DFT results

With GGA-PBEsol, we obtain for PbGeZr$_{2}$O$_{6}$ (P4/mmm) (remark: doubtful) an electron effective mass m* of 0.28 m_e. Calculations on Sn$_{2}$GeSiO$_{8}$ (R3m) with GGA-PBE yield an electron effective mass m* of 0.36 m_e. Calculations on Ti$_{2}$GeSiO$_{8}$ (C2/m) (using the Sn$_{2}$GeSiO$_{8}$ cell parameters) with LAK yield an electron effective mass m* of 0.69 m_e. With LDA, we obtain for SnGeS$_{4}$ (P2/m) (remark: doubtful) an electron effective mass m* of 0.46 m_e. Calculations on TiVO4 (P21/m) with PBE+U yield an electron effective mass m* of 1.41 m_e. With LDA, we obtain for CdCaBr$_{4}$ (C2/m) an electron effective mass m* of 0.33 m_e. Calculations on Ba$_{3}$Si$_{6}$N$_{2}$O$_{12}$ (P$\bar{3}$) (+2% [1$\bar{1}$00] uniaxial strain) with r²SCAN yield an electron effective mass m* of 0.51 m_e. With GGA-PBEsol, we obtain for Al$_{6}$Sb$_{5}$As (Pm) (-3% [100] uniaxial strain) an electron effective mass m* of 0.17 m_e.